{"formula": "AlGa6Sb7", "sg": "Imm2", "case": "zinc incorporated on the gallium sublattice (site 2 of 3), 1 in 12", "xc": "PBEsol", "energy of substitution [eV]": 0.37}
{"formula": "AlGaS3", "sg": "R32", "case": "selenium incorporated on the sulfur sublattice (site 1 of 2), 1 in 24", "xc": "r2SCAN", "energy of substitution [eV]": 0.52}